DFT results

a-SiO<sub>2</sub> slab with 4.1 surface OH per nm², reaction O-[C3H9Si]* + Cu(hfac)2 → O-Cu(hfac)* + [C3H9Si]hfac (Cu(hfac)2 = bis(hexafluoroacetylacetonato)copper) at a full inhibitor layer of (dimethylamino)trimethylsilane (bound by SiMe3(NMe2) + H* → SiC3H9* + C2H7N; 2.8 per nm²), 1.45 nm² supercell by HSE06-D3(BJ)//r2SCAN+rVV10 (remark: not checked against measurements; crowded by its periodic images; one patch of a glass that a learned potential made; the slab has a lower form) => activation barrier (from the adsorbed state) 2.85 eV
bare W(110), reaction MoO2(acac)2 → MoO(acac)2* + O* (MoO2(acac)2 = bis(acetylacetonato)dioxomolybdenum) at a full inhibitor layer of butanethiol (bound by BuSH → C4H9S* + ½ H2; 6.1 per nm²), 1.48 nm² cell, gas at 10 Pa by transition-state theory on rev-vdW-DF2//r2SCAN+rVV10 (remark: not checked against measurements; from a constrained structure, not a true saddle; the final products' energy is unknown; with estimated vibrations) => log10 of the net rate per site in s⁻¹, ignoring competing reactions (150 °C) -72.6, log10 of the net rate per site in s⁻¹, ignoring competing reactions (250 °C) -59.8, log10 of the net rate per site in s⁻¹, ignoring competing reactions (350 °C) -51.1
bare Ru(0001) surface, reaction Ru(tmm)(CO)3 → Ru(tmm)(CO)2* + CO* (Ru(tmm)(CO)3 = tricarbonyl(trimethylenemethane)ruthenium) at a full inhibitor layer of benzenethiol (bound by PhSH → C6H5S* + ½ H2; 1.9 per nm²), 1.57 nm² slab cell, gas phase at 10 Pa by transition-state theory on rev-vdW-DF2//r2SCAN+rVV10 (remark: not checked against measurements; from a constrained structure, not a true saddle; the inhibitors move aside, over an unknown barrier; the top may be a constrained point on the way into the layer; with estimated vibrations) => Arrhenius activation energy of the reaction from the adsorbed state (250 °C) 0.74 eV, log10 of the rate constant of the reaction from the adsorbed state in s⁻¹ (250 °C) 5.7, log10 of the reverse rate constant in s⁻¹ (250 °C) 5.5, log10 of the forward rate per site in s⁻¹, ignoring the reverse reaction (250 °C) -3.8
AlN(0001), with NH2 on three in four of the top Al atoms and NH3 on the rest, carrying the product of Ru(chd)(CO)3 → Ru(chd)(CO)2* + CO, reaction Ru(chd)(CO)2* + H2 → Ru(chd)(CO)2(H2) (which leaves the surface), 1.00 nm² supercell by optB88-vdW//r2SCAN+rVV10 (remark: not checked against measurements; the polar slab has an unscreened field; the surface rearranged as it relaxed) => reaction energy (from the separated reactants to the separated products) -0.25 eV
a-Al<sub>2</sub>O<sub>3</sub> slab with 7.2 surface OH per nm², reaction O-H* + MoO2(acac)2 → O-MoO2(acac)* + Hacac (MoO2(acac)2 = bis(acetylacetonato)dioxomolybdenum) at a full inhibitor layer of acetic acid (bound by AcOH + OH* → C2H3O2* + H2O; 5.4 per nm²), 1.11 nm² supercell by optB88-vdW//r2SCAN+rVV10 (remark: not checked against measurements; one patch of a glass that a learned potential made; the inhibitors move aside, over an unknown barrier; the reference layer relaxed to a lower form; the slab has a lower form) => transition-state energy (relative to the separated reactants) 1.43 eV, reaction energy (from the separated reactants to the adsorbed products) 0.66 eV, reaction energy (from the separated reactants to the separated products) 0.40 eV
a-HfO<sub>2</sub> slab with 6.7 surface OH per nm², reaction [C8H17S]* + HfCp(NMe2)3 → NMe2* + [C8H17S]Hf(C5H5)(NMe2)2 (HfCp(NMe2)3 = (cyclopentadienyl)tris(dimethylamido)hafnium) at a full inhibitor layer of 1-octanethiol (bound by OctSH + OH* → C8H17S* + H2O; 4.2 per nm²), less one molecule per cell,, 1.19 nm² slab cell, gas phase at 10 Pa by transition-state theory on r2SCAN+rVV10 (remark: not checked against measurements; from a constrained structure, not a true saddle; one patch of a glass that a learned potential made; the separated products may be too high; with estimated vibrations) => log10 of the net rate per site in s⁻¹, ignoring competing reactions (150 °C) -12.5, log10 of the net rate per site in s⁻¹, ignoring competing reactions (250 °C) -11.5, log10 of the net rate per site in s⁻¹, ignoring competing reactions (350 °C) -10.8
pristine TiN(100), reaction MoCl5 → MoCl4* + Cl* at a full inhibitor layer of iodoethane (bound by EtI → C2H5* + I*; 1.7 per nm²), 1.78 nm² supercell by rev-vdW-DF2//r2SCAN+rVV10 (remark: not checked against measurements; its electronic state is in doubt; the inhibitors move aside, over an unknown barrier) => transition-state energy (relative to the separated reactants) -3.84 eV, activation barrier (from the adsorbed state) 0.93 eV, shift of the transition-state energy by the inhibitor (inhibited less uninhibited surface, each at its best site) 0.99 eV, reaction energy (from the separated reactants to the adsorbed products) -4.62 eV
Ge(100)-2×1:H, with a single H on every dimer atom, Si2H6 adsorbed, 1.28 nm² supercell by rev-vdW-DF2//r2SCAN+rVV10 (remark: not checked against measurements) => molecular adsorption energy (negative if bound) -0.34 eV
Si(100)(2×1) saturated with one NH<sub>2</sub>/H pair per dimer (all NH<sub>2</sub> on one side of the row), reaction N-H* + Hf(MeCp)2Me(OMe) → N-Hf(MeCp)2(OMe)* + CH4 (Hf(MeCp)2Me(OMe) = methoxo(methyl)bis(methylcyclopentadienyl)hafnium), 1.18 nm² slab cell, gas phase at 10 Pa by transition-state theory on HSE06-D3(BJ)//r2SCAN+rVV10 (remark: r2SCAN+rVV10 missed its lab check on sticking probabilities; crowded by its periodic images) => log10 of the net rate per site in s⁻¹, ignoring competing reactions (150 °C) -6.5, log10 of the net rate per site in s⁻¹, ignoring competing reactions (250 °C) -6.1, log10 of the net rate per site in s⁻¹, ignoring competing reactions (350 °C) -5.7, log10 of the net rate per site in s⁻¹, ignoring competing reactions (450 °C) -5.5
bare Cu(111), reaction Ru(tmm)(CO)3 → Ru(tmm)(CO)2* + CO* (Ru(tmm)(CO)3 = tricarbonyl(trimethylenemethane)ruthenium) at a full inhibitor layer of octylphosphonic acid (bound by OctPO3H2 → PC8H18O3* + ½ H2; 5.4 per nm²), less one molecule per cell,, 1.48 nm² cell, gas at 10 Pa by transition-state theory on r2SCAN+rVV10 (remark: not checked against measurements; a structure isn't fully relaxed; a surface atom is drawn up, over an unknown barrier; from a constrained structure, not a true saddle; the inhibitors move aside, over an unknown barrier; the reference layer relaxed to a lower form; with estimated vibrations) => log10 of the prefactor of the reaction from the adsorbed state in s⁻¹ (250 °C) 12.6, log10 of the rate constant of the reaction from the adsorbed state in s⁻¹ (250 °C) -24.9
bare Co(0001) surface, reaction [C4H7O]* + Hf(NMe2)4 → NMe2* + [C4H7O]Hf(NMe2)3* (Hf(NMe2)4 = tetrakis(dimethylamido)hafnium) at a full inhibitor layer of butanal (bound by butanal → C4H7O* + ½ H2; 6.1 per nm²), less one molecule per cell,, 1.47 nm² slab cell, gas phase at 10 Pa by transition-state theory on r2SCAN+rVV10 (remark: not checked against measurements; from a constrained structure, not a true saddle; the reference layer relaxed to a lower form; with estimated vibrations) => log10 of the prefactor of the reaction from the adsorbed state in s⁻¹ (250 °C) 9.9, log10 of the rate constant of the reaction from the adsorbed state in s⁻¹ (250 °C) -27.2
bare Pt(111) surface, reaction Hf(NMe2)4 → C8H23HfN4* + H* (by C-H scission; Hf(NMe2)4 = tetrakis(dimethylamido)hafnium) at a full inhibitor layer of acetic acid (bound by AcOH → C2H3O2* + ½ H2; 7.2 per nm²), 1.67 nm² supercell by r2SCAN+rVV10 (remark: an inhibitor lifts off the surface, over an unknown barrier; an unconfirmed saddle; includes a rearrangement of the surface; the inhibitors move aside, over an unknown barrier) => Bader charge of the reacting C atom at the transition state 0.47 e, Bader charge of the reacting H atom at the transition state 0.03 e